Simulation summary

## amorphous In-Ga-Zn-O (In:Ga:Zn = 4:1:1), O atom (bonded to 2 In and 1 Ga; 3.57 Å from the defect) at an O vacancy holding one H (charge -1; as H on metal; the missing O was bonded to 2 In, 1 Ga and 1 Zn; nearest metals In at 1.7 Å, Ga at 1.8 Å, Zn at 2.3 Å, In at 2.5 Å and Zn at 3.8 Å)
DFT-r2SCAN results
remark: such values missed their lab check; a learned potential made the glass; metals trap two of the electrons, and in HSE06 such forms are almost never as stable as charge +1
¹⁷O quadrupolar coupling constant C_Q: 4.73 MHz
EFG asymmetry parameter η: 0.64

## indium gallium oxide (amorphous, 2 In per 1 Ga), O atom (bonded to 2 In and 1 Ga at 1.92 to 2.13 Å) (the higher in coupling of 2 such), defect-free, melt-quenched sample 3
r²SCAN with semicore states results
remark: such values missed their lab check; a learned potential made the glass
¹⁷O quadrupolar coupling constant C_Q: 4.74 MHz

## amorphous In-Ga-Zn-O (In:Ga:Zn = 1:4:1), O atom (bonded to 1 In, 1 Ga and 2 Zn; 2.58 Å from the defect) at interstitial H (charge -1; as H on metal; nearest metals Ga at 1.7 Å, Zn at 1.9 Å, Zn at 2.6 Å, Ga at 3.1 Å and Ga at 3.3 Å)
LAK on r²SCAN geometries results
remark: such values missed their lab check; a learned potential made the glass; usually not the lowest form at this charge; the sign means little, as η is near 1
¹⁷O quadrupolar coupling constant C_Q: -3.00 MHz

## amorphous Ga2O3, O atom (bonded to 3 Ga at 1.80 to 1.89 Å), defect-free, quenched sample 8
LAK on r²SCAN geometries results
remark: such values missed their lab check; a learned potential made the glass
¹⁷O quadrupolar coupling constant C_Q: 4.11 MHz

## amorphous Ga-Zn oxide (Ga:Zn = 1:1), O atom (bonded to 1 Ga and 2 Zn; 3.02 Å from the defect) at interstitial H (charge +1; as a hydroxyl; nearest metals Zn at 2.2 Å, Ga at 2.3 Å, Zn at 2.4 Å, Zn at 2.6 Å and Ga at 2.6 Å)
HSE06 on r²SCAN geometries results
remark: such values missed their lab check; a learned potential made the glass
¹⁷O quadrupolar coupling constant C_Q: 5.18 MHz

## amorphous In-Ga-Zn oxide (In:Ga:Zn = 10:1:1), O atom (bonded to 4 In; 3.58 Å from the defect) at interstitial H (charge +1; as a hydroxyl; nearest metals In at 2.8 Å, In at 2.9 Å, In at 2.9 Å, In at 3.0 Å and In at 3.0 Å)
DFT-r2SCAN results
remark: such values missed their lab check; a learned potential made the glass; includes a lasting rearrangement of the glass
¹⁷O quadrupolar coupling constant C_Q: 2.33 MHz
EFG asymmetry parameter η: 0.58

## amorphous In-Ga-Zn-O (In:Ga:Zn = 2:1:2), O atom (bonded to 3 In and 1 Zn; 2.72 Å from the defect) at two interstitial H from a split H2 (charge 0; as one H on metal and a hydroxyl; the metals nearest to either H are Zn at 1.6 Å, In at 2.7 Å, In at 2.8 Å, Zn at 2.8 Å and In at 3.1 Å)
DFT-r2SCAN results
remark: such values missed their lab check; a learned potential made the glass
¹⁷O quadrupolar coupling constant C_Q: -2.87 MHz
EFG asymmetry parameter η: 0.77

## amorphous In-Ga-Zn-O (In:Ga:Zn = 5:1:3), O atom (bonded to 3 In and 1 Zn; 3.06 Å from the defect) at an O vacancy (charge +2; the missing O was bonded to 2 In and 1 Ga; nearest metals In at 1.4 Å, In at 2.5 Å, Zn at 2.9 Å, Ga at 3.0 Å and Zn at 3.3 Å)
LAK on r²SCAN geometries results
remark: such values missed their lab check; a learned potential made the glass; includes a lasting rearrangement of the glass
¹⁷O quadrupolar coupling constant C_Q: 1.55 MHz

## indium gallium oxide (amorphous, 1 In per 2 Ga), O atom (bonded to 2 In and 2 Ga; 3.71 Å from the defect) at an O vacancy holding one H (charge -1; as H on metal; the missing O was bonded to 1 In and 3 Ga; nearest metals Ga at 1.4 Å, Ga at 2.0 Å, Ga at 2.3 Å, In at 3.1 Å and Ga at 3.3 Å)
DFT-r2SCAN results
remark: such values missed their lab check; a learned potential made the glass; metals trap two of the electrons, and in HSE06 such forms are almost never as stable as charge +1
¹⁷O quadrupolar coupling constant C_Q: -3.98 MHz
EFG asymmetry parameter η: 0.42

## amorphous InGaZnO4 quenched at 3 K/ps, O atom (bonded to 2 In and 1 Ga; 2.79 Å from the defect) at an O vacancy (charge 0; the missing O was bonded to 2 In and 1 Ga; nearest metals In at 1.4 Å, In at 2.3 Å, Ga at 2.4 Å, In at 3.1 Å and Zn at 3.2 Å)
DFT-r2SCAN results
remark: such values missed their lab check; a learned potential made the glass
¹⁷O quadrupolar coupling constant C_Q: 5.13 MHz
EFG asymmetry parameter η: 0.20

## amorphous In-Zn oxide (In:Zn = 1:2), O atom (bonded to 1 In and 4 Zn; 2.83 Å from the defect) at an O vacancy holding one H (charge -1; as H on metal; the missing O was bonded to 2 In and 2 Zn; nearest metals Zn at 1.9 Å, In at 2.1 Å, In at 2.3 Å, Zn at 2.7 Å and Zn at 3.2 Å)
LAK on r²SCAN geometries results
remark: such values missed their lab check; a learned potential made the glass; it may ionize in a larger cell; metals trap two of the electrons, and in HSE06 such forms are almost never as stable as charge +1
¹⁷O quadrupolar coupling constant C_Q: 1.00 MHz

## indium zinc oxide (amorphous, 2 In per 1 Zn), O atom (bonded to 2 In and 2 Zn; 3.86 Å from the defect) at interstitial H (charge +1; as a hydroxyl; nearest metals Zn at 2.4 Å, In at 2.6 Å, In at 2.8 Å, In at 2.9 Å and In at 3.0 Å)
DFT-r2SCAN results
remark: such values missed their lab check; a learned potential made the glass; the structure isn't a minimum in HSE06; the sign means little, as η is near 1
¹⁷O quadrupolar coupling constant C_Q: 2.39 MHz
EFG asymmetry parameter η: 0.98